{"formula": "Ta5NbS8", "sg": "Pm", "xc": "r²SCAN", "minimum first-shell coordination distance d_min of Ta [angstrom]": 2.453, "longest Ta bond length in the first coordination shell [angstrom]": 2.848}
{"formula": "1T-PtS2", "xc": "r²SCAN", "remark": "doubtful: it includes the strain energy of another functional's geometry", "E_f [eV per atom]": -0.45, "experimental value": "formation enthalpy -26 kcal/mol (298 K)"}